formula, symmetry, system, functional, remark, result
rocksalt LiF, -, ε_biax = +0.5% in the (001) plane, RPBE+D3, -, strain-induced change in total energy -0.060 meV/atom; mean in-plane normal stress in the tension-positive convention 0.505 GPa
monoclinic ordered TiGe0.5Si1.5, #5, -, DFT-r2SCAN, -, atomic volume 14.4 Å^3/atom
tetragonal ZnSiSb2, #123, -, MACE-MPA-0 (machine-learned potential), doubtful: it relaxed to a cell whose proportions differ from the given one's by over 8%, atomic volume 21.8 Å^3/atom
CuBiCl4, Cmmm, -, DFT-r2SCAN, doubtful, hole conductivity effective mass (directional harmonic mean) 1.893 mₑ